Calculated properties

- LiTaTeO6 (space group R3, no. 146): DFT-r2SCAN 1D u_rms(Li) at 0 K 0.088 Å, 1D u_rms(Ta) at 0 K 0.026 Å, 1D u_rms(Te) at 0 K 0.026 Å, 1D u_rms(O) at 0 K 0.054 Å
- SeS (space group P1, no. 1): r2SCAN+rVV10 1D u_rms(Se) at 0 K 0.051 Å, 1D u_rms(S) at 0 K 0.061 Å